Relaxed structures from a DFT study of atomic H adsorbed on Ir(111) precovered with 2.9 PF3 per nm²

They can include metastable forms and reference structures, such as a clean host or a free molecule. Learned potentials proposed many of the starting structures, and made any amorphous part.

A slab (F9HIr96P3), relaxed in rev-vdW-DF2 with the first 64 atoms held:
109
Lattice="10.9144 0 0 -5.4572 9.4522 0 0 0 27.5" pbc="T T F"
Ir 1.364 0.788 6
Ir 4.093 0.788 6
Ir 6.822 0.788 6
Ir 9.55 0.788 6
Ir 0 3.151 6
Ir 2.729 3.151 6
Ir 5.457 3.151 6
Ir 8.186 3.151 6
Ir -1.364 5.514 6
Ir 1.364 5.514 6
Ir 4.093 5.514 6
Ir 6.822 5.514 6
Ir -2.729 7.877 6
Ir 0 7.877 6
Ir 2.729 7.877 6
Ir 5.457 7.877 6
Ir 0 0 8.228
Ir 2.729 0 8.228
Ir 5.457 0 8.228
Ir 8.186 0 8.228
Ir -1.364 2.363 8.228
Ir 1.364 2.363 8.228
Ir 4.093 2.363 8.228
Ir 6.822 2.363 8.228
Ir -2.729 4.726 8.228
Ir 0 4.726 8.228
Ir 2.729 4.726 8.228
Ir 5.457 4.726 8.228
Ir -4.093 7.089 8.228
Ir -1.364 7.089 8.228
Ir 1.364 7.089 8.228
Ir 4.093 7.089 8.228
Ir 0 1.575 10.456
Ir 2.729 1.575 10.456
Ir 5.457 1.575 10.456
Ir 8.186 1.575 10.456
Ir -1.364 3.938 10.456
Ir 1.364 3.938 10.456
Ir 4.093 3.938 10.456
Ir 6.822 3.938 10.456
Ir -2.729 6.301 10.456
Ir 0 6.301 10.456
Ir 2.729 6.301 10.456
Ir 5.457 6.301 10.456
Ir -4.093 8.665 10.456
Ir -1.364 8.665 10.456
Ir 1.364 8.665 10.456
Ir 4.093 8.665 10.456
Ir 1.364 0.788 12.684
Ir 4.093 0.788 12.684
Ir 6.822 0.788 12.684
Ir 9.55 0.788 12.684
Ir 0 3.151 12.684
Ir 2.729 3.151 12.684
Ir 5.457 3.151 12.684
Ir 8.186 3.151 12.684
Ir -1.364 5.514 12.684
Ir 1.364 5.514 12.684
Ir 4.093 5.514 12.684
Ir 6.822 5.514 12.684
Ir -2.729 7.877 12.684
Ir 0 7.877 12.684
Ir 2.729 7.877 12.684
Ir 5.457 7.877 12.684
Ir 0.004 0.004 14.896
Ir 2.738 0.012 14.91
Ir 4.087 2.349 14.911
Ir -1.359 2.372 14.913
Ir 1.374 2.358 14.905
Ir 6.828 2.36 14.895
Ir -2.714 4.717 14.913
Ir -0.005 4.716 14.913
Ir 2.727 4.721 14.897
Ir 5.466 4.719 14.9
Ir -4.082 7.086 14.9
Ir -1.357 7.084 14.896
Ir 1.366 7.099 14.909
Ir 4.092 7.089 14.888
Ir 0.011 9.446 14.906
Ir 2.721 9.447 14.907
Ir 0.002 1.543 17.066
Ir 5.478 1.584 17.067
Ir 8.191 1.569 17.065
Ir 4.1 3.943 17.064
Ir 6.813 3.9 17.096
Ir 1.396 3.951 17.068
Ir -2.7 6.33 17.09
Ir 0.008 6.296 17.065
Ir 2.752 6.281 17.071
Ir 5.436 6.316 17.106
Ir -1.357 8.639 17.066
Ir -4.092 8.659 17.067
Ir 4.125 8.655 17.066
Ir 2.74 1.568 17.303
Ir -1.336 3.922 17.298
Ir 1.378 8.657 17.304
H 6.772 5.527 18.113
P 2.739 1.544 19.458
P -1.327 3.914 19.455
P 1.403 8.658 19.459
F 3.388 0.324 20.21
F 6.46 0.516 20.23
F 1.37 1.569 20.231
F 9.265 2.579 20.219
F 3.46 2.697 20.242
F -0.005 4.296 20.216
F -2.309 4.858 20.238
F 0.485 7.649 20.238
F 2.75 8.364 20.212

A slab (F9HIr96P3), relaxed in rev-vdW-DF2 with the first 64 atoms held:
109
Lattice="10.9144 0 0 -5.4572 9.4522 0 0 0 27.5" pbc="T T F"
Ir 1.364 0.788 6
Ir 4.093 0.788 6
Ir 6.822 0.788 6
Ir 9.55 0.788 6
Ir 0 3.151 6
Ir 2.729 3.151 6
Ir 5.457 3.151 6
Ir 8.186 3.151 6
Ir -1.364 5.514 6
Ir 1.364 5.514 6
Ir 4.093 5.514 6
Ir 6.822 5.514 6
Ir -2.729 7.877 6
Ir 0 7.877 6
Ir 2.729 7.877 6
Ir 5.457 7.877 6
Ir 0 0 8.228
Ir 2.729 0 8.228
Ir 5.457 0 8.228
Ir 8.186 0 8.228
Ir -1.364 2.363 8.228
Ir 1.364 2.363 8.228
Ir 4.093 2.363 8.228
Ir 6.822 2.363 8.228
Ir -2.729 4.726 8.228
Ir 0 4.726 8.228
Ir 2.729 4.726 8.228
Ir 5.457 4.726 8.228
Ir -4.093 7.089 8.228
Ir -1.364 7.089 8.228
Ir 1.364 7.089 8.228
Ir 4.093 7.089 8.228
Ir 0 1.575 10.456
Ir 2.729 1.575 10.456
Ir 5.457 1.575 10.456
Ir 8.186 1.575 10.456
Ir -1.364 3.938 10.456
Ir 1.364 3.938 10.456
Ir 4.093 3.938 10.456
Ir 6.822 3.938 10.456
Ir -2.729 6.301 10.456
Ir 0 6.301 10.456
Ir 2.729 6.301 10.456
Ir 5.457 6.301 10.456
Ir -4.093 8.665 10.456
Ir -1.364 8.665 10.456
Ir 1.364 8.665 10.456
Ir 4.093 8.665 10.456
Ir 1.364 0.788 12.684
Ir 4.093 0.788 12.684
Ir 6.822 0.788 12.684
Ir 9.55 0.788 12.684
Ir 0 3.151 12.684
Ir 2.729 3.151 12.684
Ir 5.457 3.151 12.684
Ir 8.186 3.151 12.684
Ir -1.364 5.514 12.684
Ir 1.364 5.514 12.684
Ir 4.093 5.514 12.684
Ir 6.822 5.514 12.684
Ir -2.729 7.877 12.684
Ir 0 7.877 12.684
Ir 2.729 7.877 12.684
Ir 5.457 7.877 12.684
Ir 0.002 0.005 14.925
Ir 8.198 0.002 14.906
Ir 1.359 2.343 14.908
Ir -1.354 2.351 14.907
Ir 4.101 2.353 14.89
Ir 6.834 2.365 14.918
Ir -0.004 4.719 14.896
Ir 2.739 4.724 14.898
Ir 5.474 4.721 14.91
Ir 8.182 4.714 14.914
Ir -4.085 7.089 14.89
Ir -1.361 7.098 14.91
Ir 1.366 7.094 14.884
Ir 4.104 7.094 14.901
Ir -2.725 9.445 14.909
Ir -0.002 9.446 14.913
Ir 2.754 1.586 17.068
Ir 5.458 1.571 17.065
Ir 8.186 1.553 17.068
Ir -1.334 3.95 17.068
Ir 1.388 3.949 17.062
Ir 4.083 3.931 17.069
Ir -2.723 6.296 17.066
Ir 0.029 6.277 17.069
Ir 2.728 6.286 17.073
Ir 5.466 6.301 17.065
Ir -4.075 8.631 17.068
Ir 1.388 8.647 17.064
Ir 4.093 8.631 17.153
Ir 0.015 1.579 17.289
Ir 6.831 3.93 17.299
Ir -1.349 8.654 17.311
H 4.061 8.487 18.747
P 0.029 1.589 19.448
P 6.823 3.946 19.455
P -1.323 8.654 19.465
F 0.708 0.398 20.217
F 3.77 0.521 20.237
F 9.578 1.602 20.227
F 6.474 2.625 20.23
F 0.729 2.771 20.209
F 8.142 4.317 20.224
F 5.847 4.914 20.214
F -2.267 7.669 20.243
F 0.015 8.321 20.216

A slab (F9HIr96P3), relaxed in rev-vdW-DF2 with the first 64 atoms held:
109
Lattice="10.9144 0 0 -5.4572 9.4522 0 0 0 27.5" pbc="T T F"
Ir 1.364 0.788 6
Ir 4.093 0.788 6
Ir 6.822 0.788 6
Ir 9.55 0.788 6
Ir 0 3.151 6
Ir 2.729 3.151 6
Ir 5.457 3.151 6
Ir 8.186 3.151 6
Ir -1.364 5.514 6
Ir 1.364 5.514 6
Ir 4.093 5.514 6
Ir 6.822 5.514 6
Ir -2.729 7.877 6
Ir 0 7.877 6
Ir 2.729 7.877 6
Ir 5.457 7.877 6
Ir 0 0 8.228
Ir 2.729 0 8.228
Ir 5.457 0 8.228
Ir 8.186 0 8.228
Ir -1.364 2.363 8.228
Ir 1.364 2.363 8.228
Ir 4.093 2.363 8.228
Ir 6.822 2.363 8.228
Ir -2.729 4.726 8.228
Ir 0 4.726 8.228
Ir 2.729 4.726 8.228
Ir 5.457 4.726 8.228
Ir -4.093 7.089 8.228
Ir -1.364 7.089 8.228
Ir 1.364 7.089 8.228
Ir 4.093 7.089 8.228
Ir 0 1.575 10.456
Ir 2.729 1.575 10.456
Ir 5.457 1.575 10.456
Ir 8.186 1.575 10.456
Ir -1.364 3.938 10.456
Ir 1.364 3.938 10.456
Ir 4.093 3.938 10.456
Ir 6.822 3.938 10.456
Ir -2.729 6.301 10.456
Ir 0 6.301 10.456
Ir 2.729 6.301 10.456
Ir 5.457 6.301 10.456
Ir -4.093 8.665 10.456
Ir -1.364 8.665 10.456
Ir 1.364 8.665 10.456
Ir 4.093 8.665 10.456
Ir 1.364 0.788 12.684
Ir 4.093 0.788 12.684
Ir 6.822 0.788 12.684
Ir 9.55 0.788 12.684
Ir 0 3.151 12.684
Ir 2.729 3.151 12.684
Ir 5.457 3.151 12.684
Ir 8.186 3.151 12.684
Ir -1.364 5.514 12.684
Ir 1.364 5.514 12.684
Ir 4.093 5.514 12.684
Ir 6.822 5.514 12.684
Ir -2.729 7.877 12.684
Ir 0 7.877 12.684
Ir 2.729 7.877 12.684
Ir 5.457 7.877 12.684
Ir 5.465 0.009 14.915
Ir -1.361 2.364 14.895
Ir 1.371 2.37 14.912
Ir 4.103 2.358 14.907
Ir 6.818 2.352 14.914
Ir -2.722 4.734 14.913
Ir 0.011 4.72 14.906
Ir 2.725 4.716 14.913
Ir 5.462 4.724 14.897
Ir -4.08 7.081 14.906
Ir -1.368 7.079 14.913
Ir 1.365 7.086 14.895
Ir 4.1 7.091 14.902
Ir -5.455 9.446 14.902
Ir -2.723 9.449 14.897
Ir 2.733 9.449 14.897
Ir 2.733 1.547 17.067
Ir 0.004 1.562 17.067
Ir 8.217 1.572 17.066
Ir -1.363 3.912 17.066
Ir 6.825 3.933 17.064
Ir 4.115 3.95 17.068
Ir 0.027 6.312 17.068
Ir 2.744 6.308 17.064
Ir 5.451 6.287 17.07
Ir 1.382 8.641 17.07
Ir -4.085 8.678 17.066
Ir -1.358 8.66 17.064
Ir 4.1 8.662 17.171
Ir 5.468 1.569 17.306
Ir 1.372 3.933 17.301
Ir -2.723 6.298 17.296
H 4.124 8.646 18.77
P 5.495 1.564 19.461
P 1.37 3.913 19.456
P -2.735 6.313 19.452
F 4.559 0.569 20.238
F 6.835 1.242 20.212
F 2.038 2.708 20.214
F 5.118 2.878 20.236
F -0.002 3.916 20.225
F 7.8 5 20.227
F 2.067 5.082 20.239
F -1.409 6.654 20.224
F -3.691 7.303 20.21

A slab (F9HIr96P3), relaxed in rev-vdW-DF2 with the first 64 atoms held:
109
Lattice="10.9144 0 0 -5.4572 9.4522 0 0 0 27.5" pbc="T T F"
Ir 1.364 0.788 6
Ir 4.093 0.788 6
Ir 6.822 0.788 6
Ir 9.55 0.788 6
Ir 0 3.151 6
Ir 2.729 3.151 6
Ir 5.457 3.151 6
Ir 8.186 3.151 6
Ir -1.364 5.514 6
Ir 1.364 5.514 6
Ir 4.093 5.514 6
Ir 6.822 5.514 6
Ir -2.729 7.877 6
Ir 0 7.877 6
Ir 2.729 7.877 6
Ir 5.457 7.877 6
Ir 0 0 8.228
Ir 2.729 0 8.228
Ir 5.457 0 8.228
Ir 8.186 0 8.228
Ir -1.364 2.363 8.228
Ir 1.364 2.363 8.228
Ir 4.093 2.363 8.228
Ir 6.822 2.363 8.228
Ir -2.729 4.726 8.228
Ir 0 4.726 8.228
Ir 2.729 4.726 8.228
Ir 5.457 4.726 8.228
Ir -4.093 7.089 8.228
Ir -1.364 7.089 8.228
Ir 1.364 7.089 8.228
Ir 4.093 7.089 8.228
Ir 0 1.575 10.456
Ir 2.729 1.575 10.456
Ir 5.457 1.575 10.456
Ir 8.186 1.575 10.456
Ir -1.364 3.938 10.456
Ir 1.364 3.938 10.456
Ir 4.093 3.938 10.456
Ir 6.822 3.938 10.456
Ir -2.729 6.301 10.456
Ir 0 6.301 10.456
Ir 2.729 6.301 10.456
Ir 5.457 6.301 10.456
Ir -4.093 8.665 10.456
Ir -1.364 8.665 10.456
Ir 1.364 8.665 10.456
Ir 4.093 8.665 10.456
Ir 1.364 0.788 12.684
Ir 4.093 0.788 12.684
Ir 6.822 0.788 12.684
Ir 9.55 0.788 12.684
Ir 0 3.151 12.684
Ir 2.729 3.151 12.684
Ir 5.457 3.151 12.684
Ir 8.186 3.151 12.684
Ir -1.364 5.514 12.684
Ir 1.364 5.514 12.684
Ir 4.093 5.514 12.684
Ir 6.822 5.514 12.684
Ir -2.729 7.877 12.684
Ir 0 7.877 12.684
Ir 2.729 7.877 12.684
Ir 5.457 7.877 12.684
Ir 5.464 0.005 14.915
Ir 8.187 -0.001 14.892
Ir 1.375 2.367 14.895
Ir 4.108 2.359 14.91
Ir 6.818 2.355 14.915
Ir 9.542 2.368 14.907
Ir -2.722 4.731 14.915
Ir 0.001 4.725 14.891
Ir 2.734 4.74 14.909
Ir 5.465 4.721 14.889
Ir -4.081 7.076 14.911
Ir -1.365 7.081 14.914
Ir 1.37 7.085 14.918
Ir 4.084 7.078 14.91
Ir -2.713 9.444 14.885
Ir 5.459 9.44 14.895
Ir 0.047 1.548 17.072
Ir 8.219 1.549 17.105
Ir 2.721 1.564 17.071
Ir -1.328 3.922 17.114
Ir 1.367 3.917 17.065
Ir 4.101 3.937 17.066
Ir 6.786 3.955 17.061
Ir 0.011 6.281 17.067
Ir 5.469 6.295 17.067
Ir -4.089 8.676 17.066
Ir -1.365 8.662 17.065
Ir 1.384 8.67 17.067
Ir 4.112 8.671 17.07
Ir 5.461 1.568 17.308
Ir -2.719 6.3 17.304
Ir 2.736 6.298 17.302
H 8.927 2.739 18.282
P 5.428 1.562 19.462
P -2.704 6.29 19.458
P 2.741 6.295 19.457
F 4.87 0.301 20.217
F 4.594 2.66 20.217
F 2.04 5.118 20.225
F 7.577 5.07 20.221
F -1.331 6.343 20.221
F 4.114 6.273 20.221
F -3.435 7.442 20.236
F 2.076 7.492 20.228
F 6.772 1.722 20.259

A slab (F9HIr96P3), relaxed in rev-vdW-DF2 with the first 64 atoms held:
109
Lattice="10.9144 0 0 -5.4572 9.4522 0 0 0 27.5" pbc="T T F"
Ir 1.364 0.788 6
Ir 4.093 0.788 6
Ir 6.822 0.788 6
Ir 9.55 0.788 6
Ir 0 3.151 6
Ir 2.729 3.151 6
Ir 5.457 3.151 6
Ir 8.186 3.151 6
Ir -1.364 5.514 6
Ir 1.364 5.514 6
Ir 4.093 5.514 6
Ir 6.822 5.514 6
Ir -2.729 7.877 6
Ir 0 7.877 6
Ir 2.729 7.877 6
Ir 5.457 7.877 6
Ir 0 0 8.228
Ir 2.729 0 8.228
Ir 5.457 0 8.228
Ir 8.186 0 8.228
Ir -1.364 2.363 8.228
Ir 1.364 2.363 8.228
Ir 4.093 2.363 8.228
Ir 6.822 2.363 8.228
Ir -2.729 4.726 8.228
Ir 0 4.726 8.228
Ir 2.729 4.726 8.228
Ir 5.457 4.726 8.228
Ir -4.093 7.089 8.228
Ir -1.364 7.089 8.228
Ir 1.364 7.089 8.228
Ir 4.093 7.089 8.228
Ir 0 1.575 10.456
Ir 2.729 1.575 10.456
Ir 5.457 1.575 10.456
Ir 8.186 1.575 10.456
Ir -1.364 3.938 10.456
Ir 1.364 3.938 10.456
Ir 4.093 3.938 10.456
Ir 6.822 3.938 10.456
Ir -2.729 6.301 10.456
Ir 0 6.301 10.456
Ir 2.729 6.301 10.456
Ir 5.457 6.301 10.456
Ir -4.093 8.665 10.456
Ir -1.364 8.665 10.456
Ir 1.364 8.665 10.456
Ir 4.093 8.665 10.456
Ir 1.364 0.788 12.684
Ir 4.093 0.788 12.684
Ir 6.822 0.788 12.684
Ir 9.55 0.788 12.684
Ir 0 3.151 12.684
Ir 2.729 3.151 12.684
Ir 5.457 3.151 12.684
Ir 8.186 3.151 12.684
Ir -1.364 5.514 12.684
Ir 1.364 5.514 12.684
Ir 4.093 5.514 12.684
Ir 6.822 5.514 12.684
Ir -2.729 7.877 12.684
Ir 0 7.877 12.684
Ir 2.729 7.877 12.684
Ir 5.457 7.877 12.684
Ir 2.727 0.011 14.909
Ir 5.461 0.001 14.89
Ir 1.37 2.35 14.908
Ir -1.353 2.369 14.913
Ir 4.082 2.351 14.905
Ir 6.831 2.364 14.9
Ir -2.713 4.718 14.911
Ir -0.006 4.71 14.91
Ir 2.733 4.72 14.895
Ir 5.464 4.725 14.905
Ir -4.089 7.091 14.9
Ir -1.366 7.08 14.894
Ir 1.373 7.085 14.889
Ir 4.102 7.103 14.908
Ir 2.748 9.449 14.907
Ir 5.455 9.448 14.914
Ir 0.012 1.562 17.067
Ir 5.488 1.56 17.068
Ir 8.178 1.576 17.065
Ir 1.396 3.95 17.071
Ir 4.098 3.942 17.063
Ir 6.812 3.894 17.093
Ir -2.694 6.334 17.095
Ir 0.022 6.313 17.063
Ir 2.722 6.282 17.062
Ir 5.453 6.291 17.098
Ir -1.333 8.643 17.065
Ir -4.069 8.657 17.065
Ir 1.351 8.654 17.073
Ir 2.752 1.568 17.301
Ir -1.335 3.928 17.295
Ir 4.095 8.655 17.284
H 6.783 5.519 18.12
P 4.061 8.595 19.443
P 2.819 1.567 19.456
P -1.334 3.975 19.453
F 2.898 0.197 20.218
F 4.002 2.297 20.187
F -1.319 2.618 20.247
F -2.525 4.658 20.218
F -0.155 4.69 20.205
F 3.946 7.21 20.177
F 5.289 9.164 20.244
F 2.918 9.345 20.216
F 1.634 2.208 20.266

A slab (F9Ir96P3), relaxed in rev-vdW-DF2 with the first 64 atoms held:
108
Lattice="10.9144 0 0 -5.4572 9.4522 0 0 0 27.5" pbc="T T F"
Ir 1.364 0.788 6
Ir 4.093 0.788 6
Ir 6.822 0.788 6
Ir 9.55 0.788 6
Ir 0 3.151 6
Ir 2.729 3.151 6
Ir 5.457 3.151 6
Ir 8.186 3.151 6
Ir -1.364 5.514 6
Ir 1.364 5.514 6
Ir 4.093 5.514 6
Ir 6.822 5.514 6
Ir -2.729 7.877 6
Ir 0 7.877 6
Ir 2.729 7.877 6
Ir 5.457 7.877 6
Ir 0 0 8.228
Ir 2.729 0 8.228
Ir 5.457 0 8.228
Ir 8.186 0 8.228
Ir -1.364 2.363 8.228
Ir 1.364 2.363 8.228
Ir 4.093 2.363 8.228
Ir 6.822 2.363 8.228
Ir -2.729 4.726 8.228
Ir 0 4.726 8.228
Ir 2.729 4.726 8.228
Ir 5.457 4.726 8.228
Ir -4.093 7.089 8.228
Ir -1.364 7.089 8.228
Ir 1.364 7.089 8.228
Ir 4.093 7.089 8.228
Ir 0 1.575 10.456
Ir 2.729 1.575 10.456
Ir 5.457 1.575 10.456
Ir 8.186 1.575 10.456
Ir -1.364 3.938 10.456
Ir 1.364 3.938 10.456
Ir 4.093 3.938 10.456
Ir 6.822 3.938 10.456
Ir -2.729 6.301 10.456
Ir 0 6.301 10.456
Ir 2.729 6.301 10.456
Ir 5.457 6.301 10.456
Ir -4.093 8.665 10.456
Ir -1.364 8.665 10.456
Ir 1.364 8.665 10.456
Ir 4.093 8.665 10.456
Ir 1.364 0.788 12.684
Ir 4.093 0.788 12.684
Ir 6.822 0.788 12.684
Ir 9.55 0.788 12.684
Ir 0 3.151 12.684
Ir 2.729 3.151 12.684
Ir 5.457 3.151 12.684
Ir 8.186 3.151 12.684
Ir -1.364 5.514 12.684
Ir 1.364 5.514 12.684
Ir 4.093 5.514 12.684
Ir 6.822 5.514 12.684
Ir -2.729 7.877 12.684
Ir 0 7.877 12.684
Ir 2.729 7.877 12.684
Ir 5.457 7.877 12.684
Ir 0.01 0 14.895
Ir 5.459 0.009 14.912
Ir 8.182 0.002 14.887
Ir -1.362 2.37 14.898
Ir 1.374 2.376 14.911
Ir 4.102 2.358 14.908
Ir 6.814 2.358 14.91
Ir -2.722 4.734 14.915
Ir 0.01 4.72 14.909
Ir 2.722 4.711 14.912
Ir 5.463 4.718 14.893
Ir -4.077 7.079 14.908
Ir -1.368 7.079 14.915
Ir 1.36 7.084 14.898
Ir 4.098 7.081 14.896
Ir -2.717 9.45 14.893
Ir 2.733 1.545 17.068
Ir 0 1.552 17.069
Ir 8.22 1.56 17.068
Ir -1.365 3.908 17.069
Ir 6.823 3.934 17.066
Ir 4.117 3.951 17.07
Ir 0.029 6.314 17.071
Ir 2.75 6.315 17.065
Ir 5.446 6.297 17.071
Ir 1.393 8.644 17.072
Ir -4.096 8.678 17.067
Ir -1.359 8.66 17.066
Ir 4.101 8.662 17.078
Ir 5.471 1.567 17.308
Ir 1.373 3.933 17.298
Ir -2.723 6.297 17.296
P 5.495 1.568 19.462
P 1.37 3.906 19.454
P -2.729 6.311 19.452
F 4.587 0.549 20.239
F 6.843 1.288 20.216
F 2.013 2.684 20.207
F 5.078 2.873 20.233
F -0.001 3.935 20.223
F 7.817 4.993 20.226
F 2.091 5.058 20.24
F -1.404 6.661 20.221
F -3.691 7.292 20.213
